the learned potential PET-MAD, at its own relaxed structure and not DFT's predicts that Zr5HgF2 in P3m1, trigonal has an equilibrium volume predicted by a machine-learned interatomic potential of 19.82 Å3/atom, a MLIP formation energy (MLIP-relaxed structures) of -1.225 eV/atom and a MLIP energy above competing phases (MLIP-relaxed structures) of 135 meV per atom.
r²SCAN gives Na2Cu3MgO6 in P-1, triclinic a magnetic moment of 0.00 μB per atom.